Simulation summary

Task: estimate the HSE06 on r2SCAN geometries result for an O atom (bonded to 1 In, 1 Ga and 2 Zn; 3.09 Å from the defect) at an O vacancy (charge +2; the missing O was bonded to 3 In; nearest metals In at 2.3 Å, In at 2.5 Å, In at 2.7 Å, In at 3.2 Å and Ga at 3.5 Å) in a-InGaZnO4 (cooling rate 270 K/ps) (remark: such values missed their lab check; a learned potential made the glass).
Answer: ¹⁷O C_Q -3.39 MHz

Q: What does LAK on r2SCAN geometries give for an O atom (bonded to 2 In and 1 Zn at 1.92 to 2.11 Å) in amorphous indium gallium zinc oxide with an atomic ratio of In:Ga:Zn = 10:1:1 (defect-free quenched configuration #3) (remark: such values missed their lab check; a learned potential made the glass)?
A: The ¹⁷O C_Q is 5.23 MHz.